ZnMn<sub>2</sub>GeO<sub>6</sub> in R3, #146; r2SCAN; electron effective mass 1.38 m_e
niobium pentafluoride in P4/n, #85, at p = 4.5 GPa; vdW-DF; electron effective mass 2.84 m_e
Pb<sub>3</sub>SnSe<sub>3</sub>Te in Amm2, #38; TASK (remark: doubtful); electron effective mass 0.17 m_e
strontium indate in I4/mmm, #139; r2SCAN+D3(BJ); electron effective mass 0.26 m_e
RbY<sub>2</sub>TlSe<sub>4</sub> in P-6m2, #187, +2% biaxial (11-20) strain at constant perpendicular cell length; SG4 (remark: doubtful); electron effective mass 0.67 m_e
Mg<sub>2</sub>CdZn<sub>2</sub>S<sub>5</sub> in I-4m2, #119; WC; electron effective mass 0.20 m_e
α-nickel molybdate, under biaxial strain of +1.6% in the (100) plane; HSE06; electron effective mass 1.58 m_e
C8H6N2S6 in P21/c, at 1.5 GPa; LDA; electron effective mass 0.49 m_e
C<sub>10</sub>Br<sub>8</sub>N<sub>2</sub> in P2<sub>1</sub>/c, #14; LDA; electron effective mass 1.88 m_e
β-SnSe in Cmcm, +3% biaxial strain in the (001) plane, other dimensions held; HSE06; electron effective mass 0.21 m_e
Cs<sub>4</sub>CdZnGe<sub>2</sub> in C2/m, #12; PBEsol (remark: doubtful: the gap is so narrow that the bands may be inverted); electron effective mass 0.38 m_e
PbZn<sub>4</sub>S<sub>2</sub>Te<sub>3</sub> in Cm, #8, constrained to the CdZn<sub>4</sub>S<sub>2</sub>Te<sub>3</sub> lattice; PBEsol (remark: doubtful); electron effective mass 0.46 m_e
HgZn<sub>4</sub>S<sub>2</sub>Te<sub>3</sub> in Cm, #8, under biaxial strain of -2.25% in the (001) plane; r2SCAN; electron effective mass 0.12 m_e
NaLa<sub>2</sub>TlSe<sub>3</sub>S in C2/m, #12, C2/m ordering, 50% unlike pairs; r2SCAN; electron effective mass 0.80 m_e
C<sub>7</sub>H<sub>4</sub>Br<sub>2</sub>Se in P2<sub>1</sub>/m, #11; LDA (remark: doubtful); electron effective mass 1.35 m_e
RbScS<sub>2</sub> in P6<sub>3</sub>/mmc, #194; HSE06; electron effective mass 0.63 m_e
litharge (lead(II) oxide); r2SCAN+rVV10; electron effective mass 0.32 m_e
CsIF6 in R-3; MS1; electron effective mass 2.74 m_e
LaCu<sub>2</sub>BiO<sub>2</sub>Se<sub>2</sub> in P4mm, #99; MGGAC; electron effective mass 0.26 m_e
K<sub>3</sub>Na<sub>2</sub>AuO<sub>2</sub>Te in P-4m2, #115; LDA; electron effective mass 1.08 m_e
Mg2HgZnSe4 in R3m; vdW-DF-cx; electron effective mass 0.10 m_e
COSe in R3m, #160, under biaxial strain of +4.5% in the (10-10) plane; HSE06+D3; electron effective mass 1.46 m_e
MgPbMo<sub>2</sub>O<sub>8</sub> in I-4, #82; r2SCAN; electron effective mass 1.50 m_e
Ba<sub>3</sub>CaHf<sub>2</sub>S<sub>8</sub> in P-3m1, #164; HSE06; electron effective mass 0.44 m_e
Cs<sub>2</sub>InSb in P2<sub>1</sub>/m, #11, +0.5% uniaxial deformation along [010]; r2SCAN (remark: doubtful); electron effective mass 1.03 m_e
Pb<sub>7</sub>S<sub>5</sub>SeTe in R3m, #160; GAM (remark: doubtful); electron effective mass 0.18 m_e
alpha-quartz GeO2 in P3121, -3% uniaxial strain along [0001], other dimensions held; HSE06; electron effective mass 0.41 m_e
GeCl<sub>3</sub> in R-3, #148; LDA; electron effective mass 1.17 m_e
Sr<sub>2</sub>YBiO<sub>2</sub>Te<sub>3</sub> in Cm, #8; PBEsol; electron effective mass 0.59 m_e
CaBaP<sub>2</sub>Te<sub>3</sub>Se<sub>3</sub> in P1, #1; r2SCAN+D3(BJ); electron effective mass 0.65 m_e
C<sub>16</sub>H<sub>10</sub>ZnN<sub>4</sub>O<sub>2</sub> in P-1, #2; r2SCAN+D3(BJ) (remark: doubtful); electron effective mass 6.32 m_e
pretulite (scandium phosphate), +2.4% uniaxial deformation along [100]; mBJ; electron effective mass 6.47 m_e